Simulation summary

According to r2SCAN, the V_Si–N complex in orthorhombic rhodium silicide (Pnma) (N coordinated by 2 Si and 3 Rh) has a nearest N–Si separation of 1.86 Å, a nearest N–Rh separation of 2.24 Å and a distance from N to the nearest ideal Si lattice site (vacant) of 0.89 Å.
At the r2SCAN level, the V_Si–N complex in cubic trinickel silicide (Pm-3m) (N coordinated by 1 Si and 4 Ni) shows a nearest N–Si separation of 1.81 Å, a nearest N–Ni separation of 1.83 Å, an offset of the nitrogen atom from the closest occupied silicon site (perfect-crystal position) of 1.54 Å and an off-centre distance of N from the nearest Si vacancy site of 1.9 Å.